First-principles data

[r²SCAN+U] BaSrMgWO6 in F-43m: calculated VBM–CBM gap = 3.4 eV